DFT-r2SCAN gives YRh2Sn (space group No. 139) a near-Fermi-level density of states (DOS, window half-width ≈ 0.2 eV) of 0.380 states/eV per atom, a mean Fermi speed of 5.702 10⁵ m/s, a directionally averaged bare plasma frequency of 4.577 eV, an intraband plasma energy for polarisation parallel to the basal plane of 2.546 eV, a Drude plasma frequency for light polarized along c of 7.063 eV and a ρ × λ (directional average) of 16.04 10⁻¹⁶ Ω m².